Relaxed structures from a DFT study of O on C's site at the Lomer edge dislocation in C (Fd-3m)

They can include metastable forms and reference structures, such as a clean host or a free molecule. Learned potentials proposed many of the starting structures, and made any amorphous part.

The defect in the dipole's cell (C559O, charge +1, net moment 1 μB), relaxed in r2SCAN:
560
Lattice="12.608 -12.6352 -1.2587 12.6073 12.6352 1.2585 0 0 10.0687" pbc="T T T"
C 12.618 -11.265 0.003
C 13.988 -10.375 0.001
C 11.483 -10.324 0.003
C 12.91 -7.662 0.001
C 15.446 -7.688 0
C 7.975 -7.57 0
C 10.436 -7.631 0
C 11.686 -6.757 0
C 14.19 -6.768 0
C 16.75 -6.786 0
C 6.722 -6.736 0
C 9.222 -6.741 0
C 5.482 -4.232 0
C 7.961 -4.232 0
C 10.395 -4.133 0
C 12.859 -4.07 0
C 15.404 -4.031 -0.002
C 18.011 -3.994 -0.005
C 20.653 -4.009 0.003
C 6.722 -3.434 0
C 4.312 -3.305 0
C 9.131 -3.305 0
C 11.55 -3.189 0
C 14.05 -3.144 0
C 16.632 -3.078 -0.003
C 19.343 -3.101 -0.007
C 22.024 -3.089 0.003
C 5.924 -0.849 0
C 7.52 -0.85 -0.001
C 0.997 -0.469 0.001
C 3.502 -0.545 0
C 9.942 -0.545 0
C 12.448 -0.468 0
C 14.967 -0.411 0.004
C 23.693 -0.412 0.004
C 17.532 -0.276 -0.001
C 21.085 -0.305 -0.003
C 19.333 -2.08 1.209
C 17.743 -1.182 1.239
C 20.901 -1.199 1.242
C 12.473 -12.157 1.259
C 14.069 -9.482 1.259
C 11.564 -9.437 1.26
C 12.87 -8.559 1.259
C 15.414 -8.6 1.259
C 10.4 -8.502 1.258
C 6.722 -5.902 1.258
C 9.221 -5.895 1.258
C 11.684 -5.875 1.258
C 14.188 -5.86 1.258
C 16.749 -5.856 1.259
C 19.33 -5.857 1.259
C 5.469 -5.068 1.258
C 7.974 -5.068 1.258
C 10.433 -5.003 1.258
C 12.904 -4.966 1.258
C 15.442 -4.944 1.258
C 18.029 -4.915 1.259
C 6.722 -2.626 1.258
C 4.378 -2.439 1.258
C 9.065 -2.439 1.258
C 11.461 -2.297 1.258
C 13.967 -2.251 1.259
C 16.569 -2.182 1.255
C 22.087 -2.188 1.256
C 5.637 -1.676 1.258
C 7.806 -1.676 1.258
C 3.318 -1.433 1.259
C 10.125 -1.433 1.258
C 12.594 -1.357 1.259
C 15.122 -1.302 1.258
C 23.534 -1.305 1.259
C 5.17 1.189 1.258
C 8.274 1.188 1.258
C 2.54 1.313 1.259
C 10.904 1.312 1.259
C 13.434 1.368 1.26
C 22.755 1.449 1.263
C 15.899 1.452 1.265
C 18.239 1.673 1.254
C 20.416 1.668 1.254
C 6.722 2.072 1.258
C 3.978 2.185 1.259
C 9.466 2.184 1.258
C 12.065 2.257 1.259
C 14.57 2.31 1.263
C 16.977 2.441 1.258
C 21.678 2.438 1.256
C 19.329 2.619 1.254
C 5.426 4.9 1.259
C 8.018 4.899 1.259
C 10.606 4.944 1.259
C 13.141 4.971 1.259
C 15.615 5.005 1.259
C 18.076 5.065 1.258
C 6.722 5.837 1.259
C 9.303 5.846 1.259
C 11.862 5.864 1.258
C 14.365 5.878 1.258
C 16.829 5.894 1.258
C 15.656 8.502 1.258
C 10.648 8.6 1.257
C 13.192 8.565 1.258
C 14.499 9.445 1.258
C 11.998 9.489 1.259
C 12.612 -11.27 2.517
C 13.984 -10.378 2.517
C 11.474 -10.333 2.516
C 12.91 -7.663 2.517
C 15.446 -7.686 2.517
C 7.974 -7.571 2.517
C 10.435 -7.632 2.517
C 11.685 -6.758 2.517
C 14.19 -6.768 2.517
C 16.751 -6.782 2.517
C 6.722 -6.737 2.517
C 9.222 -6.742 2.517
C 5.482 -4.232 2.517
C 7.962 -4.232 2.517
C 10.396 -4.133 2.517
C 12.862 -4.069 2.517
C 15.408 -4.031 2.516
C 18.014 -3.972 2.512
C 20.645 -3.976 2.513
C 6.722 -3.434 2.517
C 4.311 -3.305 2.517
C 9.132 -3.305 2.517
C 11.554 -3.19 2.517
C 14.058 -3.146 2.517
C 16.644 -3.086 2.515
C 22.015 -3.091 2.516
C 19.33 -3.005 2.502
C 5.923 -0.849 2.517
C 7.521 -0.849 2.517
C 0.987 -0.471 2.517
C 3.499 -0.545 2.517
C 9.945 -0.546 2.517
C 12.456 -0.471 2.517
C 14.988 -0.42 2.517
C 23.669 -0.422 2.517
C 17.6 -0.313 2.512
C 21.052 -0.316 2.511
C 5.001 0.311 2.517
C 8.442 0.311 2.517
C 2.397 0.427 2.517
C 11.046 0.427 2.517
C 13.577 0.479 2.517
C 22.566 0.548 2.515
C 16.087 0.554 2.517
C 18.525 0.844 2.513
C 20.128 0.842 2.513
C 6.721 2.996 2.517
C 4.043 3.09 2.517
C 9.4 3.088 2.517
C 11.983 3.152 2.517
C 14.485 3.198 2.519
C 16.915 3.305 2.517
C 21.742 3.303 2.517
C 19.329 3.428 2.516
C 5.409 3.969 2.517
C 8.034 3.968 2.517
C 10.638 4.033 2.517
C 13.181 4.076 2.518
C 15.65 4.135 2.517
C 18.088 4.229 2.516
C 20.57 4.228 2.516
C 16.829 6.74 2.517
C 9.304 6.774 2.519
C 11.864 6.773 2.517
C 14.367 6.76 2.517
C 15.618 7.632 2.517
C 8.027 7.712 2.521
C 10.61 7.688 2.518
C 13.146 7.668 2.517
C 14.589 10.338 2.517
C 12.082 10.383 2.517
C 13.456 11.278 2.518
C 12.473 -12.157 3.774
C 14.069 -9.481 3.774
C 11.564 -9.437 3.773
C 12.87 -8.559 3.774
C 15.414 -8.599 3.774
C 10.4 -8.502 3.775
C 6.722 -5.902 3.775
C 9.222 -5.895 3.775
C 11.685 -5.874 3.775
C 14.189 -5.86 3.775
C 16.751 -5.851 3.775
C 19.33 -5.849 3.775
C 5.469 -5.068 3.775
C 7.974 -5.068 3.775
C 10.433 -5.003 3.775
C 12.905 -4.966 3.775
C 15.443 -4.943 3.775
C 18.034 -4.904 3.775
C 6.722 -2.626 3.775
C 4.377 -2.439 3.775
C 9.066 -2.439 3.775
C 11.463 -2.297 3.775
C 13.973 -2.252 3.775
C 16.578 -2.184 3.775
C 22.079 -2.186 3.775
C 19.33 -2.072 3.775
C 5.637 -1.676 3.775
C 7.807 -1.676 3.775
C 3.317 -1.433 3.775
C 10.126 -1.433 3.775
C 12.598 -1.358 3.775
C 15.132 -1.305 3.775
C 23.525 -1.308 3.775
C 17.768 -1.189 3.775
C 20.885 -1.194 3.775
C 5.17 1.189 3.775
C 8.274 1.188 3.775
C 2.537 1.312 3.775
C 10.906 1.311 3.775
C 13.439 1.365 3.775
C 15.913 1.438 3.775
C 22.742 1.435 3.775
C 18.24 1.671 3.775
C 20.415 1.669 3.775
C 6.721 2.072 3.775
C 3.977 2.185 3.775
C 9.466 2.184 3.775
C 12.067 2.257 3.775
C 14.575 2.304 3.775
C 16.98 2.438 3.775
C 21.676 2.435 3.775
C 19.329 2.619 3.775
C 5.426 4.904 3.776
C 8.017 4.902 3.776
C 10.606 4.946 3.776
C 13.141 4.972 3.775
C 15.615 5.004 3.775
C 18.077 5.065 3.775
C 6.722 5.843 3.776
C 9.301 5.849 3.777
C 11.861 5.865 3.775
C 14.365 5.878 3.775
C 16.829 5.893 3.775
C 15.655 8.502 3.775
C 10.643 8.601 3.775
C 13.189 8.565 3.775
C 14.497 9.445 3.775
C 11.992 9.488 3.776
C 12.618 -11.265 5.03
C 13.988 -10.375 5.032
C 11.483 -10.324 5.03
C 12.91 -7.662 5.032
C 15.446 -7.687 5.033
C 7.975 -7.57 5.033
C 10.436 -7.631 5.033
C 11.686 -6.757 5.033
C 14.19 -6.768 5.033
C 16.752 -6.782 5.033
C 6.722 -6.736 5.033
C 9.222 -6.741 5.033
C 5.482 -4.232 5.034
C 7.962 -4.232 5.033
C 10.396 -4.133 5.033
C 12.862 -4.069 5.033
C 15.408 -4.031 5.034
C 18.014 -3.972 5.038
C 20.645 -3.976 5.037
C 6.722 -3.434 5.034
C 4.311 -3.305 5.034
C 9.132 -3.305 5.033
C 11.554 -3.19 5.033
C 14.058 -3.146 5.033
C 16.644 -3.086 5.035
C 22.015 -3.091 5.034
C 19.33 -3.005 5.048
C 5.923 -0.849 5.034
C 7.521 -0.849 5.034
C 0.987 -0.471 5.033
C 3.499 -0.545 5.033
C 9.945 -0.546 5.033
C 12.456 -0.471 5.033
C 14.988 -0.42 5.033
C 23.669 -0.422 5.033
C 17.6 -0.313 5.038
C 21.052 -0.317 5.039
C 5.001 0.311 5.034
C 8.442 0.311 5.034
C 2.397 0.427 5.033
C 11.046 0.427 5.033
C 13.577 0.479 5.033
C 22.566 0.548 5.035
C 16.087 0.554 5.033
C 18.525 0.844 5.037
C 20.128 0.841 5.037
C 6.721 2.997 5.034
C 4.043 3.09 5.033
C 9.4 3.088 5.034
C 11.983 3.152 5.033
C 14.485 3.198 5.032
C 16.915 3.305 5.033
C 21.742 3.303 5.033
C 19.329 3.428 5.034
C 5.41 3.97 5.034
C 8.034 3.969 5.034
C 10.638 4.033 5.033
C 13.181 4.076 5.032
C 15.65 4.135 5.033
C 18.088 4.229 5.034
C 20.57 4.228 5.034
C 16.829 6.74 5.033
C 9.301 6.78 5.034
C 11.863 6.773 5.034
C 14.366 6.76 5.033
C 15.617 7.632 5.033
C 8.018 7.728 5.034
C 10.608 7.689 5.034
C 13.145 7.669 5.034
C 14.587 10.338 5.034
C 12.077 10.383 5.034
C 13.452 11.277 5.034
C 12.493 -12.146 6.289
C 14.07 -9.481 6.291
C 11.568 -9.434 6.29
C 12.872 -8.556 6.291
C 15.415 -8.599 6.291
C 10.401 -8.499 6.292
C 6.722 -5.901 6.292
C 9.222 -5.895 6.292
C 11.684 -5.874 6.292
C 14.188 -5.86 6.292
C 16.749 -5.856 6.291
C 19.33 -5.857 6.291
C 5.469 -5.068 6.292
C 7.974 -5.068 6.292
C 10.433 -5.003 6.292
C 12.904 -4.966 6.292
C 15.442 -4.944 6.292
C 18.029 -4.915 6.291
C 6.722 -2.626 6.292
C 4.378 -2.439 6.292
C 9.065 -2.439 6.292
C 11.461 -2.297 6.292
C 13.967 -2.251 6.291
C 16.569 -2.182 6.295
C 22.087 -2.188 6.294
C 19.333 -2.08 6.341
C 5.637 -1.676 6.292
C 7.806 -1.676 6.292
C 3.318 -1.433 6.292
C 10.125 -1.433 6.292
C 12.594 -1.357 6.291
C 15.122 -1.302 6.292
C 23.534 -1.305 6.291
C 17.743 -1.182 6.311
C 20.9 -1.199 6.308
C 5.17 1.189 6.292
C 8.274 1.188 6.292
C 2.54 1.313 6.291
C 10.905 1.312 6.292
C 13.434 1.368 6.29
C 22.755 1.449 6.286
C 15.899 1.452 6.286
C 18.239 1.673 6.296
C 20.416 1.668 6.296
C 6.722 2.072 6.292
C 3.978 2.186 6.292
C 9.466 2.184 6.292
C 12.066 2.257 6.291
C 14.57 2.31 6.287
C 16.977 2.441 6.292
C 21.678 2.438 6.293
C 19.329 2.619 6.295
C 5.426 4.903 6.292
C 8.017 4.902 6.291
C 10.606 4.945 6.291
C 13.141 4.971 6.292
C 15.615 5.005 6.292
C 18.076 5.065 6.292
C 6.722 5.843 6.291
C 9.302 5.849 6.291
C 11.862 5.865 6.292
C 14.365 5.878 6.292
C 16.828 5.894 6.292
C 15.654 8.502 6.292
C 10.643 8.601 6.292
C 13.189 8.565 6.292
C 14.497 9.445 6.292
C 11.992 9.487 6.292
C 20.653 -4.009 7.547
C 22.024 -3.089 7.547
C 0.997 -0.469 7.55
C 12.448 -0.468 7.55
C 14.967 -0.411 7.546
C 23.693 -0.412 7.546
C 2.403 0.429 7.55
C 13.569 0.482 7.549
C 16.055 0.581 7.535
C 22.629 0.591 7.546
C 14.485 3.199 7.549
C 9.304 6.774 7.548
C 8.027 7.712 7.546
C 10.61 7.687 7.55
C 13.456 11.278 7.55
C 12.619 -11.264 7.551
C 13.99 -10.373 7.551
C 11.489 -10.317 7.551
C 12.91 -7.662 7.551
C 15.446 -7.688 7.55
C 7.975 -7.569 7.551
C 10.436 -7.63 7.551
C 11.686 -6.756 7.551
C 14.19 -6.768 7.551
C 16.75 -6.785 7.55
C 6.722 -6.736 7.551
C 9.222 -6.741 7.551
C 5.482 -4.232 7.551
C 7.961 -4.232 7.551
C 10.395 -4.133 7.55
C 12.859 -4.07 7.55
C 15.404 -4.031 7.552
C 18.011 -3.994 7.555
C 6.722 -3.434 7.551
C 4.312 -3.305 7.551
C 9.131 -3.305 7.551
C 11.55 -3.189 7.55
C 14.05 -3.144 7.551
C 16.632 -3.078 7.553
C 19.343 -3.101 7.557
C 5.924 -0.849 7.551
C 7.52 -0.85 7.551
C 3.502 -0.545 7.55
C 9.942 -0.545 7.55
C 17.532 -0.276 7.551
C 21.085 -0.305 7.553
C 5.003 0.311 7.551
C 8.441 0.31 7.551
C 11.044 0.427 7.55
C 18.51 0.846 7.558
C 20.134 0.84 7.562
C 6.721 2.996 7.55
C 4.043 3.089 7.55
C 9.4 3.088 7.55
C 11.983 3.152 7.55
C 16.913 3.308 7.55
C 21.744 3.306 7.55
C 19.329 3.432 7.551
C 5.41 3.969 7.55
C 8.034 3.968 7.55
C 10.638 4.033 7.55
C 13.18 4.076 7.55
C 15.649 4.136 7.55
C 18.087 4.231 7.551
C 20.57 4.231 7.551
C 16.829 6.741 7.55
C 11.864 6.772 7.551
C 14.367 6.76 7.55
C 15.618 7.632 7.55
C 13.146 7.668 7.55
C 14.589 10.338 7.55
C 12.082 10.383 7.55
C 12.493 -12.146 8.813
C 14.069 -9.481 8.81
C 11.567 -9.434 8.812
C 12.872 -8.556 8.81
C 15.415 -8.599 8.81
C 10.401 -8.499 8.81
C 6.722 -5.901 8.81
C 9.222 -5.894 8.81
C 11.684 -5.874 8.81
C 14.187 -5.861 8.81
C 16.747 -5.86 8.809
C 19.33 -5.865 8.809
C 5.469 -5.068 8.81
C 7.974 -5.068 8.81
C 10.433 -5.002 8.81
C 12.904 -4.965 8.81
C 15.441 -4.944 8.809
C 18.027 -4.927 8.809
C 6.722 -2.626 8.809
C 4.38 -2.439 8.809
C 9.063 -2.439 8.809
C 11.453 -2.296 8.809
O 19.393 -2.34 8.809
C 13.941 -2.248 8.809
C 16.508 -2.162 8.809
C 22.121 -2.188 8.809
C 5.638 -1.676 8.809
C 7.806 -1.676 8.809
C 3.322 -1.433 8.809
C 10.121 -1.433 8.809
C 12.583 -1.357 8.809
C 15.076 -1.297 8.809
C 23.601 -1.274 8.809
C 17.448 -1.032 8.809
C 21.237 -1.037 8.809
C 5.17 1.188 8.809
C 8.273 1.188 8.809
C 2.54 1.313 8.809
C 10.904 1.312 8.809
C 13.434 1.368 8.809
C 15.898 1.454 8.809
C 22.764 1.456 8.809
C 18.238 1.678 8.809
C 20.417 1.673 8.809
C 6.722 2.072 8.809
C 3.979 2.186 8.809
C 9.466 2.184 8.809
C 12.065 2.258 8.809
C 14.569 2.31 8.809
C 16.975 2.444 8.809
C 21.68 2.443 8.809
C 19.329 2.624 8.809
C 5.426 4.9 8.809
C 8.018 4.899 8.809
C 10.606 4.944 8.809
C 13.141 4.971 8.809
C 15.615 5.005 8.809
C 18.076 5.066 8.809
C 6.722 5.837 8.808
C 9.303 5.845 8.808
C 11.862 5.864 8.809
C 14.365 5.878 8.809
C 16.828 5.894 8.809
C 15.656 8.502 8.809
C 10.648 8.6 8.81
C 13.192 8.565 8.809
C 14.499 9.445 8.809
C 11.998 9.488 8.808
C 5.003 0.311 10.068
C 8.441 0.31 10.068
C 2.403 0.429 10.069
C 11.044 0.427 10.069
C 13.568 0.482 10.07
C 16.055 0.581 10.083
C 22.629 0.591 10.072
C 18.51 0.846 10.06
C 20.134 0.84 10.057
C 6.721 2.995 10.068
C 4.043 3.089 10.068
C 9.4 3.087 10.068
C 11.983 3.152 10.068
C 14.485 3.199 10.069
C 16.913 3.308 10.069
C 21.744 3.306 10.068
C 19.329 3.432 10.068
C 5.41 3.968 10.068
C 8.034 3.967 10.068
C 10.638 4.033 10.068
C 13.18 4.076 10.069
C 15.649 4.136 10.068
C 18.087 4.231 10.068
C 20.57 4.231 10.068
C 16.829 6.741 10.068
C 9.305 6.77 10.068
C 11.864 6.772 10.068
C 14.367 6.76 10.068
C 15.618 7.632 10.068
C 8.027 7.701 10.068
C 10.611 7.686 10.068
C 13.147 7.668 10.068
C 14.596 10.338 10.068
C 12.103 10.382 10.068
C 13.47 11.282 10.068
